formula  symmetry  case  method  remark  result
BaPbHfZrO₆  Cm, no. 8  -  MS-B86bl  -  electron effective mass 0.46 m_e
SrCaZr₂O₆  Imm2, no. 44  -  HSE03+SOC  -  bulk modulus 164 GPa
Pt2CuIn  Cmmm  -  PET-MAD-S 1.6 (machine-learned potential)  -  formation energy -0.36 eV/atom
Ba₂AuO₄  I4/mmm, no. 139  -  DFT (PBEsol)  -  resistivity at 300 K 43.2 μΩ cm
Cd₃Mg₂SeTe₄  I-4m2, no. 119  -  DFT (PBEsol)  without LO-TO splitting  highest zone-center phonon 268 cm-1
Ga₆AlAsSb₆  Imm2, no. 44  -  DFT (r2SCAN)  -  computed band gap 0.60 eV
Sc₂HfAlN  P4/mmm, no. 123  same cell size and shape as Sc₂TiAlN  MS2  -  density of states within about 0.2 eV of the Fermi level 0.519 states/eV per atom
Cs₂LiAg₃F₆  C2, no. 5  -  PET-MAD-S 1.6 (machine-learned potential)  -  volume 17.7 Å³/atom
MgAg₂SiSe₄  I-4, no. 82  -  HISS  -  electron effective mass 0.19 m_e
MgTl₂Cl₄  C2/m, no. 12  -  DFT (r2SCAN)  -  electron effective mass 0.78 m_e
Zr₃NiO  Cmcm, no. 63  under biaxial strain of +2% in the (001) plane  hybrid DFT (HSE06)  -  computed band gap 0.00 eV
ordered Sr₀.₇₅Ca₀.₂₅S  Pm-3m, no. 221  -  DFT (r2SCAN)  -  lattice constant a 5.967 Å; density 3.371 g/cm³; mean distance to the nearest neighbour 2.983 Å
GaBNSb  P3m1, no. 156  +3.6% equibiaxial strain in (0001), other strain components zero  hybrid DFT (HSE06)  -  computed band gap 0.00 eV
CaCuN  P4₂/mmc, no. 131  -  r2SCANh  -  computed smallest direct gap 1.255 eV
In₄N₂PAs  Pm, no. 6  shear strain of +2.25% between the [010] and [001] directions  hybrid DFT (HSE06)  -  density of states within about 0.2 eV of the Fermi level 0.101 states/eV per atom; energy relative to the unstrained cell 0.939 meV/atom; shear stress 0.690 GPa
Na₄AuIBrCl  P2/m, no. 10  uniaxial [001] strain of -0.8%  DFT (LDA)  -  computed smallest direct gap 2.346 eV
Y₄TeSe₃At₄  Cm, no. 8  -  rVV10  doubtful: it relaxed to a cell whose proportions differ from the given one's by over 8%  electron effective mass 0.63 m_e
Cs2PtF4Cl2  I4/mmm  +2% uniaxial strain along [001]  DFT (r2SCAN)  -  volume 23.3 Å³/atom
ScLaAgCu  F-43m, no. 216  -  DFT (r2SCAN)  -  density 6.522 g/cm³; mean distance to the nearest neighbour 3.086 Å; lattice constant a 7.126 Å; mean distance from the Sc site to its 8 nearest neighbours 3.086 Å
CoMo3  Immm  +0.5% uniaxial strain along [001]  SevenNet-l3i5 (machine-learned potential)  without LO-TO splitting  highest zone-center phonon 222 cm-1
Ag₂Cu₂TiTe₄  I-42m, no. 121  under biaxial strain of +1.5% in the (001) plane  PET-MAD-S 1.6 (machine-learned potential)  without LO-TO splitting  highest zone-center phonon 266 cm-1
ZnC2N2S2  C2/m  -  r2SCAN+rVV10  -  electron effective mass 1.16 m_e
Sn₃Pb₅  P-43m, no. 215  -  DFT (PBEsol)  -  volume 38.8 Å³/atom
PbSnSTe  P2/m, no. 10  -  GAM  -  formation energy -0.27 eV/atom